Calculated properties

Task: estimate the DFT-PBEsol result for a (111)-oriented Ni3Rh surface in Pm-3m (6.2 Å film).
Answer: surface energy 2.21 J/m^2